{"compound": "Si", "space_group": "Fd-3m", "system": "cleavage through a sheet of Ge on Si sites in the (111) plane, 1.95 Ge per nm² or 1 per 4 primitive cells of the plane, neutral cell, cut between atomic planes 2.36 Å apart, with Ge on the relaxed surface after cleaving", "method": "r2SCAN meta-GGA", "remark": "may depend on the slab's thickness; may be a surface state", "E_vac − E_HOMO for the surface with Ge [eV]": 4.98}